DFT results

We ran r²SCAN on AlGe2Sm2 in Immm and found that its volume is 22.4 Å³/atom.
When ordered Ca2NI0.5Br0.5 in R-3m is calculated with r²SCAN, the net moment is 0.00 μB/atom.
When Br4La2OsY2 in C2/c (temperature: 300) is calculated with Boltzmann equation in r²SCAN, the mean lattice thermal conductivity at 300 K by the Boltzmann equation in r2SCAN is 0.84 W/(m K).
We ran r²SCAN+rVV10 on ClISn in Imma and found that its volume is 37.1 Å³/atom.
When PtSnZn in F-43m is calculated with r²SCAN, from the optical spectrum, the plasma energy of the free electrons is 8.10 eV.
We ran r²SCAN, on the structure from HSE06, of the electrons alone, at long wavelengths on BiLiNb2O7 in Aem2 and found that its refractive index in r2SCAN is 2.120 and its birefringence in r2SCAN is 0.309.
When tetragonal lithium metaborate is calculated with an optimally tuned hybrid (PBE-based), the calculated excess of the least direct gap over the band gap, by the optimally tuned hybrid is 0.07 eV, the tuned share of exact exchange at short range is 36.0 % and the spread of the Wannier function that it's tuned on is 1.82 Å².
We ran r²SCAN+rVV10 on Na2PtH6 in Fm-3m and found that its energy of formation is -0.43 eV/atom.
We ran GGA-PBEsol on K2O8ThV2 in R-3m and found that its density is 4.68 g/cm³.
We ran r²SCAN+rVV10 on Hg3I in P-62m and found that its volume is 33.1 Å³/atom.
We ran r²SCAN on Zr4CoP in P4/mcc (remark: the magnetic order is undecided) and found that its net moment is 0.01 μB/atom.
When BaNRhRu in Pmmm is calculated with r²SCAN, the energy of formation is -0.09 eV/atom.
We ran r²SCAN+rVV10 on sodium hexafluoroantimonate (NaSbF6) in Fm-3m and found that its density is 3.05 g/cm³, its energy above competing phases is 21 meV/atom and its cohesive energy is 3.89 eV/atom.
When IrPS in Pmn2_1 is calculated with Slack's formula on r²SCAN's elastic constants, the lattice thermal conductivity at 300 K by Slack's formula is 33.5 W/(m K).
When NiRhAs in P4/nmm is calculated with r²SCAN, the energy of formation is -0.43 eV/atom.
When Ge4LuRh6 in P-6m2 (species: O2) is calculated with r²SCAN, the energy given off on taking up O2 is 8.73 eV per molecule and the mass that the first step takes up as O2 is 2.2 %.